Calculated properties

formula, symmetry, case, theory, remark, result
BaCd2AgZn, I4mm, -, r²SCAN+D3(BJ)+SOC, -, density of states within about 0.2 eV of the Fermi energy 0.618 states/eV per atom
Mg2La2Pd, I4/mmm, -1.5% biaxial strain in the (001) plane, r²SCAN+SOC, -, density of states within about 0.2 eV of the Fermi energy 0.772 states/eV per atom; mean biaxial stress (tension positive) -0.923 GPa
BiCaAsO6, P312, ε_biax = -0.5% in the (11-20) plane, GGA-PBEsol, -, total (electronic + ionic) dielectric constant 12
Ti2C, Cmcm, -, r²SCAN, -, ΔE_f -0.7 eV per atom
barium potassium gold fluoride BaKAuF6, C2, -, r²SCAN, -, crystallographic density D_x 4.690 g/cm^3; average nearest-neighbor distance ⟨d_NN⟩ 2.241 Å; unit cell dimension a 7.570 Å; lattice constant b 6.325 Å; c 8.139 Å; angle between the a and c axes of the conventional cell 117.7 °
Ti-Ru compound Ti3Ru5, P-6m2, using the Mo3Ru5 cell parameters, HSE, -, density of states within about 0.2 eV of the Fermi energy 0.736 states/eV per atom
Ca-Ag compound CaAg, Cmcm, -, r²SCAN+SOC, -, density of states within about 0.2 eV of the Fermi energy 0.555 states/eV per atom; average band velocity magnitude at E_F 5.991 10⁵ m/s
La-Co-Rh-Ni compound La2CoRh2Ni, C2/m, -, MACE-MPA-0 (machine-learned potential), -, atomic volume 18 Å³ per atom
ordered In0.8Ga0.2N, Imm2, -, GGA-PBEsol, -, atomic volume 15 Å³ per atom
V-Ru-Pt-Au compound V2Ru2PtAu3, Fmmm, -, DFT-LDA, -, density of states within about 0.4 eV of the Fermi energy 0.905 states/eV per atom; spin polarization near the Fermi level 55.01 %; largest single-site spin moment (m_max) 1.224 μB
Ta2PdS4Se2, C2/m, -, r²SCAN+D3(BJ), -, minimum optical phonon frequency ω_min at the Γ point (imaginary modes negative) 65.56 cm^-1
Ga3TeSe2, Cm, +0.5% biaxial strain in the (001) plane, rVV10, without LO-TO splitting, highest-frequency Γ mode without LO–TO splitting 277 cm^-1
ZrNi2Sn, P63/mmc, -, r²SCAN, -, ΔE_f -0.5 eV per atom
MoNi6Al, P4/mmm, -, HSE, -, ΔE_f -0.1 eV per atom
yttrium indium tantalum oxide Y2InTaO7, Ama2, -, GGA-PBEsol, -, total (electronic + ionic) dielectric constant 40
Zr-W-Pt compound Zr6WPt, I4/mmm, -, r²SCAN+D3(BJ)+SOC, -, ΔE_f -0.2 eV per atom
rubidium potassium thallium bromide RbK2TlBr4, P2/m, "biaxially strained by +3.6% in the (001) plane, cell otherwise fixed", GGA-PBEsol, without LO-TO splitting, highest-frequency Γ mode without LO–TO splitting 113 cm^-1
Mg-Pd-In compound MgPd2In3, P6/mmm, -, HSEsol, -, density of states within about 0.2 eV of the Fermi energy 0.289 states/eV per atom; elastic stiffness c11 73.20 GPa; elastic stiffness c12 89.07 GPa; elastic stiffness c13 84.59 GPa; elastic stiffness c33 173.4 GPa; elastic stiffness c44 51.33 GPa
CdZn3Mg2Se2Te4, C2, -, GGA-PBEsol, -, ΔE_f -0.6 eV per atom
TiRh2Ga, P4/mmm, -, GGA-PBEsol, -, crystallographic density D_x 9.641 g/cm^3; average nearest-neighbor distance ⟨d_NN⟩ 2.617 Å; unit cell dimension a 2.914 Å; c 6.558 Å; average distance from the Ti site to its 12 nearest neighbors 2.749 Å
sodium indium yttrium iodide Na2InYI6, R3, -, HSE, -, calculated smallest direct gap 3.519 eV
Ga4CO4, I-4, -, GGA-PBEsol, without LO-TO splitting, highest-frequency Γ mode without LO–TO splitting 760 cm^-1
WMoCo2, Cmmm, -, LAK, -, density of states within about 0.2 eV of the Fermi energy 0.566 states/eV per atom
ZrTiSi2, P21/m, -, r²SCAN+SOC, -, ΔE_f -0.9 eV per atom